First-principles data

| crystal | symmetry | system | functional | remark | result | experiment |
|---|---|---|---|---|---|---|
| Pd6Au5Zn | #71 | - | PBEsol | - | mean density of states in a window of roughly ±0.4 eV centred on EF 0.758 states/eV per atom; VRH shear modulus G 26.00 GPa; E_Hill 74.33 GPa; VRH Poisson's ratio 0.430 | - |
| delta-Al3Ni2 | - | - | PBEsol | - | mean density of states in a window of roughly ±0.2 eV centred on EF 0.263 states/eV per atom | - |
| Ti2VGe2 | #127 | (100) surface plane, 13.1 Å film | r2SCAN+D3(BJ)-ATM | - | magnetic moment 0.4 μ_B/atom | - |
| V6RhCo | Pm-3 | - | r2SCAN+rVV10 | - | mean density of states in a window of roughly ±0.4 eV centred on EF 0.905 states/eV per atom | - |
| Pt2CuAl | #123 | substitutional Au on the Cu site, 1 in 8 | HSE06 | - | substitution energy E_sub 0.8 eV | - |
| Zr4Pt4SnGeSi2 | #6 | - | HSE06 | - | hole effective mass mh* harmonically averaged over directions 0.411 m_e | - |
| Ba2HgS3 | Pnma | neutral S vacancy (site 2 of 3), 48-atom cell | HSE06 | - | calculated maximum gap around the Fermi energy 1.928 eV; calculated gap between the highest occupied and lowest unoccupied levels 1.928 eV | - |
| In2Ga3PAs4 | #8 | neutral vacancy on the As sublattice (site 1 of 4), 30-atom cell | r2SCAN | - | avg. 1NN radial relaxation around the defect (+ outward, − inward) -0.200 Å; largest displacement of a host atom 0.957 Å | - |
| CaZn2Al2 | #67 | - | HISS | - | mean density of states in a window of roughly ±0.4 eV centred on EF 0.293 states/eV per atom | - |
| Ba2CaPt7B2 | C2/m | neutral Pt-on-Ba antisite, 36-atom cell, from the pure elements | PBEsol | - | energy of formation 3.1 eV | - |
| Ta5VC3 | #156 | neutral vanadium-on-Ta antisite defect (site 3 of 5), 36-atom cell, from the pure elements | OFR2 | doubtful: it includes the strain energy of another functional's geometry | energy of formation 0.4 eV | - |
| AuF2 | Cmce | Zn substituting for Au, 1 in 8 | rVV10 | - | substitution energy E_sub -3.6 eV | - |
| SrAgBiSe3 | #11 | (010) surface plane, 10.4 Å film | HLE17 | - | E_vac − E_CBM 4.7 eV | - |
| Mg3AgIn12 | #123 | neutral N interstitial, 32-atom cell, from the pure elements | PET-OMAD-S (machine-learned potential) | - | energy of formation 0.5 eV | - |
| KH2N | #18 | (010) surface plane, 10.5 Å film | HSE12s | - | calculated band gap Eg 3.1 eV | - |
| GeSnO4 | P21/c | - | r2SCAN | - | V/N 11 Å3/atom | - |
| TaMo6 | #148 | substitutional Zr on the Ta site, 1 in 5 | HISS | - | mean density of states in a window of roughly ±0.4 eV centred on EF 0.381 states/eV per atom | - |
| AgCu4 | #139 | (110) surface plane, 3.8 Å film | GAM | doubtful | mean density of states in a window of roughly ±0.2 eV centred on EF 0.399 states/eV per atom | - |
| Mn2Fe2Co | #139 | substitutional Mg on the Mn site, 1 in 10 | PET-OMat-S (machine-learned potential) | - | substitution energy E_sub 1.1 eV | - |
| Ag2CdSiS3Se | #8 | (010) surface plane, 7.8 Å film | HSE06 | - | calculated direct band gap 2.512 eV | - |
| PdAu2Sn2Sb2 | C2/m | (110) surface, 7.9 Å film | r2SCAN | - | mean density of states in a window of roughly ±0.2 eV centred on EF 0.323 states/eV per atom | - |
| CaAuIn | Pnma | - | HSE06 | - | calculated band gap Eg 0.0 eV | - |
| La2PdCu3As4 | #115 | neutral Pd-on-Cu antisite defect (5-fold site), 30-atom cell, from the pure elements | PBEsol | - | energy of formation -0.6 eV | - |
| MoIr2Co | I4/mmm | (100) surface, 5.7 Å film | SevenNet-0 (machine-learned potential) | - | surface formation energy 2.7 J m⁻² | - |
| AlPSiS | #156 | free-standing 2D crystal, 1 layer | r2SCAN+D3(BJ) | - | average electron effective mass 0.74 m_e | - |
| tetragonal BaTiO3 | P4mm | - | HSE06 | - | calculated maximum gap around the Fermi energy 3.282 eV; calculated gap between the highest occupied and lowest unoccupied levels 3.282 eV | band gap = 3.3 eV (tetragonal) |
| NbSn3S8 | - | neutral vacancy on the Sn sublattice (site 2 of 2) in a sheet, 36-atom cell | r2SCAN+rVV10 | - | mean density of states in a window of roughly ±0.4 eV centred on EF 0.305 states/eV per atom | - |
| Sr2MoWO6 | #12 | - | MS1 | doubtful | V/N 13 Å3/atom | - |
| Y3Ag2Si4 | #12 | neutral interstitial Si, 27-atom cell | optPBE-vdW | - | mean density of states in a window of roughly ±0.4 eV centred on EF 0.342 states/eV per atom | - |
| Ba2HfO4 | #139 | (001) surface plane, 13.3 Å film | PBEsol | - | surface formation energy 0.6 J m⁻² | - |
| PbS2 | Pnnm | - | PBEsol | - | V/N 27 Å3/atom | - |
| Sr2Ca6IrPd | #225 | neutral interstitial Pd, 30-atom cell, from the pure elements | HSE06 | doubtful: it includes the strain energy of another functional's geometry | energy of formation -1.0 eV | - |